rev-vdW-DF2//r2SCAN+rVV10 run on bare TiN(100) surface, reaction MoF6 → MoF6* (between the inhibitors) at a full inhibitor layer of bis(dimethylamino)dimethylsilane (bound by SiMe2(NMe2)2 → SiC4H12N* + C2H6N*; 1.1 per nm²), less one molecule per cell,, 1.78 nm² cell (remark: not checked against measurements) finished: reaction energy to the adsorbed products, relative to the separated reactants = -4.43 eV